Calculated properties

| formula | space group | system | method | result |
|---|---|---|---|---|
| monoclinic AgS2O5 | C2/c, no. 15 | - | rev-vdW-DF2 | mean atomic volume 16 Å³ per atom |
| tetragonal BaMnNiP2 | I-4m2, no. 119 | [001]–[100] shear strain: +1.5% | r2SCAN | electronic density of states near the Fermi level (within about 0.2 eV) 0.405 states/eV per atom; E_strained − E_unstrained 0.679 meV atom⁻¹; shear stress 0.794 GPa |
| Mn3Co2Ni7 | Pmmm | at 12 GPa | MEAM (force field) | mean atomic volume 11 Å³ per atom |
| trigonal KAlBiH | P3m1, no. 156 | - | HSE06 | mean atomic volume 27 Å³ per atom |